{"compound": "Cr1 S1 Se1", "space_group": "P6_3mc, no. 186", "method": "r2SCAN+rVV10", "per-axis rms displacement of Cr atoms from equilibrium at 298 K [Å]": 0.084, "per-axis rms displacement of Se atoms from equilibrium at 298 K [Å]": 0.090, "per-axis rms displacement of S atoms from equilibrium at 298 K [Å]": 0.091}
{"compound": "C4H2KN3O", "space_group": "P2_1/c, no. 14", "method": "r2SCAN+rVV10", "largest phonon frequency in the Brillouin zone [cm-1]": 3626, "mean phonon frequency [cm-1]": 831, "Debye temp. (from avg. phonon frequency) [K]": 1595, "maximum phonon gap [cm-1]": 1048, "phonon zero-point energy EZP [meV/atom]": 154.6, "constant-volume specific heat (Cv, 298 K) [J/(g K)]": 1.02}
{"compound": "SnO", "space_group": "Pca21", "lab value": "SnO (P4/nmm): refractive index 2.78 (at 589 nm)", "method": "r2SCAN and r2SCAN+rVV10", "refractive index na (E ∥ a)": 2.488, "index of refraction for b-polarized light": 2.466, "refractive index for polarisation parallel to the c-axis": 2.504}
{"compound": "Ta2 Te3", "space_group": "C2/m, no. 12", "method": "DFT-r2SCAN", "transition temperature Tc calculated with μ* set to 0.10 [K]": 1.0, "transition temperature Tc calculated with μ* set to 0.16 [K]": 0.27}
{"compound": "SrPdP2O7", "space_group": "Imma", "system": "holes", "method": "HSE06 + SOC", "absolute Seebeck coefficient S(T = 600 K) at doping level N = 1e+18 cm⁻³ [μV K⁻¹]": 696, "absolute Seebeck coefficient S(T = 600 K) at doping level N = 1e+19 cm⁻³ [μV K⁻¹]": 497, "absolute Seebeck coefficient S(T = 600 K) at doping level N = 1e+20 cm⁻³ [μV K⁻¹]": 297, "absolute Seebeck coefficient S(T = 600 K) at doping level N = 1e+21 cm⁻³ [μV K⁻¹]": 83}
{"compound": "Bi1 Ga1 Se5 Sr2", "space_group": "Cmc2_1, no. 36", "system": "at a temperature of 600 K", "method": "r2SCAN+rVV10", "50% quantile of the κL-weighted phonon frequency distribution [cm-1]": 33, "90% quantile of the κL-weighted phonon frequency distribution [cm-1]": 111}
{"compound": "tetragonal pentatantalum trisilicide", "system": "at a temperature of 600 K", "method": "DFT-r2SCAN", "remark": "metallic, and in good metals electrons carry most of the heat; by r2SCAN, their part is 9.9 W/(m K) at 300 K; the lattice part leaves out scattering by electrons, so may be too high", "lattice thermal conductivity along the a axis within a single 100 nm grain [W/m-K]": 3.8, "intragrain lattice thermal conductivity along b for a grain size of 100 nm [W/m-K]": 3.8, "κL along c in a single 100 nm grain [W/m-K]": 4.3}
{"compound": "distorted antiperovskite Ca3AsN", "system": "at a temperature of 300 K", "method": "DFT-r2SCAN", "cubic anharmonicity of the forces at classical thermal amplitudes as a percentage of the harmonic term": 15, "percent of heat-carrying phonon scattering due to four-phonon processes": 14, "Wigner coherence term as a percentage of total κL": 17}
{"compound": "spinel magnesium scandium selenide", "method": "DFT-r2SCAN", "strongest IR peak position [cm-1]": 187, "band strength A of the most intense IR absorption [km/mol]": 2157, "sum of IR intensities [km/mol]": 3427, "highest infrared-active longitudinal optical mode frequency [cm-1]": 320}
{"compound": "Ba1 Lu2 S4", "space_group": "Pnma, no. 62", "method": "DFT-r2SCAN", "largest phonon frequency in the Brillouin zone [cm-1]": 330, "highest Γ-point LO phonon wavenumber [cm-1]": 330, "mean phonon frequency [cm-1]": 174, "Debye temp. (from avg. phonon frequency) [K]": 334, "maximum phonon gap [cm-1]": 6, "phonon zero-point energy EZP [meV/atom]": 32.3}
{"compound": "AgIn2AsTe2", "space_group": "I-4m2", "system": "electrons", "method": "r2SCAN + SOC", "remark": "The undoped crystal's own electrons and holes change the coefficient by 10 μV/K or more up to 10¹⁸ per cm³ at 600 K and up to 10¹⁹ at 900 K, and the second set's often at heavier doping and lower temperature too. Those values hang on the gap, and on giving electrons and holes the same relaxation time. r2SCAN usually makes a gap too narrow. HSE06 gives these bands a gap of 0.34 eV", "absolute Seebeck coefficient S(T = 600 K) at doping level N = 1e+18 cm⁻³ [μV K⁻¹]": -89, "absolute Seebeck coefficient S(T = 600 K) at doping level N = 1e+19 cm⁻³ [μV K⁻¹]": -84}
{"compound": "rutile-type cobalt(II) fluoride", "system": "at a temperature of 300 K", "method": "r2SCAN+U", "lattice thermal conductivity [W/m-K]": 10, "κ_lat without phonon-isotope scattering [W/m-K]": 10, "polycrystalline lattice thermal conductivity (100 nm grain size) [W/m-K]": 8.2, "lattice contribution to the thermal diffusivity [mm²/s]": 3.4, "ρc_v [MJ/(m³ K)]": 3.03, "heat-capacity-weighted relative anharmonic linewidth (% of phonon frequency)": 2.4}